First-principles data

* PbFCl-type LaSeF in P4/nmm: r²SCAN hole mass (harmonic mean over directions) 0.500 m_e
* hexagonal CoMoN$_2$ in P6$_3$/mmc: HSE06 volume 9.5 Å³ per atom
* tetragonal Hf$_4$RhZn in P4/mmm: PBEsol volume 18.6 Å³ per atom
* SrZrCu2 in P4/mmm: r²SCAN volume 21.2 Å³ per atom
* tetragonal Ga$_4$SnSb$_2$Te in I$\bar{4}$2m: PBEsol (remark: doubtful) lattice thermal conductivity along the c axis at 300 K 11.49 W/(m K)
* trigonal CdZn$_3$Se$_3$Te in P3m1: optPBE-vdW volume 26.9 Å³ per atom
* Ga2AlP3 in P3m1, +1% biaxial strain in the (0001) plane: r²SCAN lattice constant a 3.898 Å, lattice constant c 9.409 Å, density 3.478 g/cm³, mean distance to the nearest neighbour 2.366 Å, shortest distance from Al to its first shell of neighbours 2.367 Å, longest distance from Al to its first shell of neighbours 2.377 Å
* LaYMo2N6 in Amm2, -1.5% biaxial strain in the (010) plane: r²SCAN (remark: without LO-TO splitting) highest zone-center phonon frequency 952 cm⁻¹
* rhombohedral ScAlN$_2$ in R$\bar{3}$m: PET-OMAD-S (machine-learned potential) elastic constant C44 146.4 GPa, Poisson's ratio (Hill average) 0.208, longitudinal speed of sound in a polycrystal 10.13 km/s, transverse speed of sound in a polycrystal 6.154 km/s, elastic Debye temperature 948.5 K
* Fe2P-type Pd$_2$Ge: HSE06 density of states within about 0.4 eV of the Fermi level 0.182 states/eV per atom
* Ga4P2AsSb in P3m1, on the lattice of Al4P2AsSb: PBEsol (remark: without LO-TO splitting) highest zone-center phonon frequency 349 cm⁻¹
* tetragonal Al$_4$P$_3$As in I$\bar{4}$2m: PBEsol static dielectric constant 10.8
* cubic Mg$_2$NiPd in Fm$\bar{3}$m, in the Mg$_2$NiCu lattice: r²SCAN spin polarisation near the Fermi level 0.00 %, largest spin moment on one atom 0.228 μB
* rhombohedral Y$_3$Se$_2$SF$_3$ in R32: r2SCAN+D3(BJ) mean electronic relative permittivity 5.715, long-wavelength refractive index (mean over directions) 2.391
* TiSiCSn in R3m: r2SCAN+SOC net magnetic moment 0.46 μB per atom
* tetragonal AgAlSiTe$_4$ in I$\bar{4}$: TASK (remark: doubtful) hole mass (harmonic mean over directions) 0.380 m_e
* tetragonal CsNaLiTaS$_4$ in I$\bar{4}$: HSE06 volume 28.1 Å³ per atom
* trigonal YScInN$_3$ in P3m1, -3% isotropic strain within the (0001) plane: PBEsol volume 12.1 Å³ per atom
* rhombohedral MgHgO$_2$ in R$\bar{3}$m, -1% uniaxial deformation along [1$\bar{1}$00]: HSE06 lattice constant a 3.195 Å, lattice constant c 18.08 Å, density 7.953 g/cm³, mean distance to the nearest neighbour 2.014 Å, shortest distance from Mg to its first shell of neighbours 2.110 Å, longest distance from Mg to its first shell of neighbours 2.124 Å
* rhombohedral Sr$_7$CaP$_4$ in R3m: PBEsol formation energy -0.86 eV per atom
* TiMo3C2P2 in P3m1: HSE06 density of states within about 0.2 eV of the Fermi level 0.359 states/eV per atom, shear modulus (Hill average) 106.5 GPa, Young's modulus (Hill average) 279.4 GPa, elastic constant C11 341.2 GPa, elastic constant C12 153.2 GPa, elastic constant C13 223.8 GPa
* triclinic CuAuCdGeS$_3$Te in P1: r²SCAN volume 23.2 Å³ per atom
* orthorhombic SiCN$_2$ in Pmn2$_1$, +3% biaxial strain in (001), no Poisson relaxation: PBEsol+D3(BJ) mean electronic relative permittivity 5.706, long-wavelength refractive index (mean over directions) 2.389
* orthorhombic TiW$_2$Co in Imm2: HSEsol volume 14.5 Å³ per atom